Crystal; Symmetry; Theory; Result
hexagonal Th₃RhAl₅; P6̄2m, no. 189; r2SCAN; computed energy band gap 0.00 eV
KNiP3; I-4m2; PBEsol; net magnetization 0.00 μB per atom
tetragonal ThTcSi; P4/nmm, no. 129; PBEsol; 300 K nanowire resistivity for a square cross section 8 nm on a side 58.9 uOhm cm
CsScO2; Pna21; HSE06; computed direct band gap 5.30 eV